Calculated properties

[PBE0-D3(BJ)/SMD//B3LYP-D4] H3O⁺-assisted cleavage of the Si–N bond by HF in water for the Si(NH2)3-NHBH2 cluster model of SiBN, 3 further explicit waters, etchant at 1 mol/L, its parts already together, associative path (remark: this method missed its lab check): ΔG (separated reactants → TS4, Si–F bond forms, T = 25 °C) = -74.0 kJ/mol, ΔG(INT4) vs. separated reactants (adduct, 25 °C) = -160.0 kJ/mol, Gibbs energy of the fifth transition state relative to the separated reactants (Si-N breaks and 2 H transfers, 25 °C) = -44.8 kJ/mol, relative free energy of the product complex (PC) at 25 °C, with the sum of the isolated reactants set to zero = -159.9 kJ/mol
[ωB97M-V/SMD//B3LYP-D4] hydrolysis of the Si–O bond in the SiO2 cluster model Si(OSiH3)2Cl-OSiH3 by H2O in aqueous solution, 3 further explicit waters, in pure water, associative path (remark: this method missed its lab check): fourth transition-state free energy with respect to infinitely separated reactants (silicon–oxygen bond cleavage, 25 °C) = 56.4 kJ/mol, relative free energy of the product complex (PC) at 25 °C, with the sum of the isolated reactants set to zero = 29.5 kJ/mol
[LC-ωPBE-D3(BJ)/SMD//B3LYP-D4] oxidation of the Si–Sn bond in the SiGeSn cluster model SiF3-SnH3 by HO2⁻ in water, 3 further explicit waters, etchant at 1 mol/L, multistep oxidation (remark: this method missed its lab check; in ωB97M-V/SMD it lies below a neighboring minimum, so is no barrier from that side): free energy of the H-transfer transition state TS4 relative to the isolated reactants at 25 °C = -32.3 kJ/mol
[r²SCAN-D4/SMD//B3LYP-D4] the aqueous cleavage of the Si-O bond of Si(OSi(OH)3)F2-OSi(OH)3 (a cluster model of SiO2) by F⁻, 3 further explicit waters, etchant at 1 mol/L, associative path (remark: this method missed its lab check; in ωB97M-V/SMD it lies below a neighboring minimum, so is no barrier from that side): free energy of the H-transfer transition state TS4 relative to the isolated reactants at 25 °C = 11.3 kJ/mol, Gibbs free energy at 25 °C of the fifth transition structure (breaking Si–O bond) referenced to the infinitely separated reactants = 15.1 kJ/mol